Formula; Space group; Case; Theory; Calculated energy gap [eV]
Fe2Pt4Ni3; C2/m; (110) face, film thickness 10.2 Å; HSE06 hybrid DFT; 0.00
SrScAgSeTe2; Cmcm; -; r2SCAN meta-GGA; 0.86